DFT results

Crystal; Case; Theory; Remark; O K-edge XANES peak cross-section (only peak) [Mb]
amorphous InGaZnO4; O atom (neighbours Ga at 1.85 Å (which has 4 O), Ga at 1.89 Å (4 O), Zn at 1.93 Å (4 O)), defect-free, quenched sample 5, 1 eV broadening, energy scale calibrated to ZnO's measured peak; r2SCAN with a full core hole; "not checked against measurements; a learned potential made the glass"; 1.29